First-principles data

| Crystal | Case | Functional | Remark | Result |
|---|---|---|---|---|
| freestanding ZrO2 membrane with (111) faces and 5 cation layers, derived from the monoclinic P21/c polymorph | each face losing 4 O per 49 Å² and gaining 2 F for every O lost | one-shot HSE06 on r2SCAN+rVV10 orbitals and geometries | not checked against measurements; the k-mesh can miss a band edge | electron affinity (EA) based on the bulk conduction band edge, averaged over the top and bottom surfaces 5.19 eV |
| a free-standing (100) film of 6 cation layers cut from antipolar orthorhombic (Pbca) Hf0.5Zr0.5O2 | indexed on a 10.0 × 5.2 × 5.1 Å cell, Hf and Zr in alternate planes, at -3% biaxial strain, bare | r2SCAN+rVV10 | not checked against measurements; it may have no barrier to the lower form; only metastable; the k-mesh can miss a band edge | electron affinity (EA) based on the bulk conduction band edge, averaged over the top and bottom surfaces 3.57 eV |
| a free-standing (110) film of 7 cation layers cut from tetragonal (P42/nmc) HfO2 | indexed on a 3.6 × 3.6 × 5.2 Å cell, bare, held to its symmetry | HSE06 on r2SCAN+rVV10 geometries | not checked against measurements; keeps its phase only while its symmetry is held; the k-mesh can miss a band edge | electron affinity (EA) based on the bulk conduction band edge, averaged over the top and bottom surfaces 2.82 eV |
| unsupported (001) nanosheet of 4 cation layers taken from the Pbcn polymorph of TiO2 (isostructural with α-PbO2) | Miller indices referred to a 4.5 × 5.5 × 4.9 Å cell, clean surface | one-shot HSE06 on r2SCAN+rVV10 orbitals and geometries | not checked against measurements; one-shot gaps come out too wide in this compound; the k-mesh can miss a band edge | electron affinity E_vac − EC (avg. of both sides) 3.46 eV; theoretical band gap Eg (counting any surface states) 4.5 eV |
| free-standing (0001) film of 5 cation layers cut from layered hexagonal (P63/mmc) ZnO | Miller indices referred to a 3.4 × 3.4 × 4.4 Å cell, clean surface | HSE06 on r2SCAN+rVV10 geometries | not checked against measurements; the k-mesh can miss a band edge | electron affinity (EA) based on the bulk conduction band edge, averaged over the top and bottom surfaces 3.66 eV |
| a free-standing (11-20) film of 11 cation layers cut from wurtzite (P63mc) GaN | bare | one-shot HSE06 on r2SCAN+rVV10 orbitals and geometries | not checked against measurements; the k-mesh can miss a band edge | electron affinity (EA) based on the bulk conduction band edge, averaged over the top and bottom surfaces 3.48 eV |
| freestanding rutile-type SnO2 (P42/mnm) nanosheet with (110) faces and a thickness of 4 cation layers | in-plane cell optimized, areas taken as A0 (as cut), no surface passivation | one-shot HSE06 on r2SCAN+rVV10 orbitals and geometries | not checked against measurements; a one-shot gap may be too wide; the k-mesh can miss a band edge | electron affinity E_vac − EC (avg. of both sides) 6.21 eV; theoretical band gap Eg (counting any surface states) 2.5 eV |
| freestanding (10-10)-oriented film of wurtzite AlN (P63mc, 6 cation layers thick) | 2×1 in-plane cell, uptake of 1 H2O per face per 31 Å² | r2SCAN+rVV10 | not checked against measurements; sensitive to the arrangement of H; the k-mesh can miss a band edge | electron affinity (EA) based on the bulk conduction band edge, averaged over the top and bottom surfaces -0.17 eV |
| a free-standing (01-11) film of 2 cation layers cut from hexagonal (P-3m1) La2O3 | indexed on a 3.9 × 3.9 × 6.1 Å cell, bare | r2SCAN+rVV10 | not checked against measurements; the k-mesh can miss a band edge | electron affinity (EA) based on the bulk conduction band edge, averaged over the top and bottom surfaces 0.96 eV |
| unsupported (100) nanosheet of 5 cation layers taken from the Pbcn polymorph of GeO2 (isostructural with α-PbO2) | Miller indices referred to a 4.3 × 5.3 × 4.8 Å cell, clean surface | r2SCAN+rVV10 | not checked against measurements; the k-mesh can miss a band edge | electron affinity (EA) based on the bulk conduction band edge, averaged over the top and bottom surfaces 6.50 eV |
| free-standing (11-20)-cut membrane of corundum-structured Al2O3 (R-3c) comprising 6 cationic layers | hkl in the 4.8 × 4.8 × 13.0 Å cell setting, O → 2 F substitution at a coverage of 2 per 36 Å² on each surface | r2SCAN+rVV10 | not checked against measurements; the k-mesh can miss a band edge | electron affinity (EA) based on the bulk conduction band edge, averaged over the top and bottom surfaces 2.45 eV |
| isolated slab of 5 cation layers cleaved from bulk Fm-3m fluorite CeO2 parallel to (111) | each face losing 1 O per 51 Å² and gaining 2 F for every O lost | r2SCAN+rVV10 | not checked against measurements; the k-mesh can miss a band edge | electron affinity (EA) based on the bulk conduction band edge, averaged over the top and bottom surfaces 5.65 eV |